With r2SCAN+rVV10 on rescaled rev-vdW-DF2 geometries, we obtain for the Al-terminated Al3Ta(110) slab with Ge substituted at one Al site 5.3 Å below the surface (remark: the same calculation in rev-vdW-DF2 missed its lab check on pure metals) a substitutional formation energy E_form (Ge supplied by solid germanium, Al removed to solid aluminum) of 0.58 eV.

Calculations on a single Ru-for-Ni substitution 0.2 Å under the mixed Al–Ni termination of NiAl(110) with BEEF-vdW on rescaled rev-vdW-DF2 geometries (remark: the same calculation in rev-vdW-DF2 missed its lab check on pure metals) yield a substitution energy ΔE_sub (Ru source: solid Ru, Ni sink: bulk ferromagnetic Ni) of 0.12 eV and an energy of the impurity at this site relative to the same kind of site 4.2 Å deep (negative means more stable here) of 0.17 eV.

With r2SCAN+rVV10 on rescaled rev-vdW-DF2 geometries, we obtain for As in place of one Co atom in the top plane of the ferromagnetic Co(0001) surface (remark: the same calculation in rev-vdW-DF2 missed its lab check on pure metals) a formation energy of substitutional As on the Co site relative to AsH3(g) − 3/2 H2(g) and ferromagnetic Co(s) of -2.16 eV and an energy of the impurity at this site relative to the same kind of site 4.0 Å deep (negative means more stable here) of -1.63 eV.

Calculations on Si-terminated IrSi(011) with one Ir atom 3.5 Å below the surface replaced by Ni (lattice constants ordered b < a < c) with rev-vdW-DF2 (remark: this method missed its lab check on pure metals) yield an E_f(Ni_Ir) referenced to solid Ir and FM bulk Ni of 0.00 eV.